First-principles data

Formula, Symmetry, Method, Result
GeNaS4Sc, #62, a fit to the RPA's screening (on r2SCAN's bands), inverse range of the screening 1.22 Å⁻¹
B4Ga8O18, #8, r2SCAN+rVV10, shear modulus 71 GPa; Young's modulus 183 GPa